Formula; Symmetry; Theory; Remark; Result
Ni2Co3Rh; P3m1; r²SCAN; without LO-TO splitting; top zone-centre optical mode 287 cm^-1
Hg2Ag3CuSi2S8; P1; optPBE-vdW; -; calculated band gap 0.51 eV